Calculated properties

1. Cu2PbCl6 [R3]: r2SCAN+D3(BJ) V/N 24.4 Å³/atom
2. Ta2AlC MAX phase [P63/mmc]: MS-PBEl V/N 14.3 Å³/atom
3. ordered ZnS0.125Se0.875 [P3m1]: Stillinger-Weber (force field) V/N 22.4 Å³/atom
4. In4P3As [R3m]: GFN1-xTB (tight binding) V/N 26.9 Å³/atom
5. Fe3PtN [Pm-3m]: TPSS V/N 11.3 Å³/atom
6. AgIn2AsS2 [I-4m2], at 1 GPa: DFT-LDA V/N 24.4 Å³/atom
7. TaMo3Au2 [Amm2]: r2SCAN+D3(BJ)-ATM+SOC V/N 16.3 Å³/atom
8. Ca2RhGaN [P4/mmm]: GGA-PBEsol V/N 18.4 Å³/atom
9. MgTaRu2 [Fm-3m]: CHGNet 0.3.0 (machine-learned potential) V/N 15.4 Å³/atom
10. Cu2GaBS4 [I-42m]: r2SCAN meta-GGA V/N 16.2 Å³/atom
11. MgZnY4Sc2N2 [I4/mmm]: r2SCAN+D3(BJ) V/N 20.5 Å³/atom
12. SnPt3Se8 [C2/m]: r2SCAN+D3(BJ)-ATM V/N 22.9 Å³/atom
13. zinc-blende Si0.5Ge0.5 [F-43m], +1.2% uniaxial strain along [001]: PET-OMAD-S (machine-learned potential) V/N 21.3 Å³/atom
14. CaLaAgSeTe2 [Cmcm]: PET-OMat-S (machine-learned potential) V/N 29.7 Å³/atom
15. ordered In0.5Ga0.5As [Cm], +1.5% biaxial strain in the (001) plane: DFT-LDA V/N 25.3 Å³/atom
16. Zn3S2Se [I-4m2], -1.5% biaxial strain in the (100) plane: GGA-PBEsol V/N 19.8 Å³/atom
17. InGa3P3Sb [P3m1]: HSE06 hybrid DFT V/N 23.7 Å³/atom
18. RbY2TlS4 [P-6m2]: rSCAN V/N 26.6 Å³/atom
19. CaFeCoSi2 [I-4m2]: HSEsol V/N 14.5 Å³/atom
20. Ni5Sb [Cmmm]: HSE06 hybrid DFT V/N 11.8 Å³/atom
21. PdPtSb [F-43m]: r2SCAN meta-GGA V/N 19.8 Å³/atom
22. TiMo2Ru [I4/mmm]: GAM V/N 15.2 Å³/atom
23. Ga4SnSb2Te [I-42m]: PBEsol+D3(BJ) V/N 28.1 Å³/atom
24. Co2PdPt5 [I4/mmm], +1.2% uniaxial strain along [001]: GGA-PBEsol V/N 14.0 Å³/atom